At the LDA level, InAl₂PAs₂ (I-4m2) shows a bulk elastic modulus of 75 GPa.
At the PET-OMAD-S (machine-learned potential) level, In4Ga2As3PSb2 (P1) shows a bulk elastic modulus of 53 GPa.
According to PBEsol, InAl₆P₄Sb₃ (Cm) has a bulk elastic modulus of 67 GPa.
According to PBEsol, MgHfRuPt (F-43m) has a bulk elastic modulus of 180 GPa.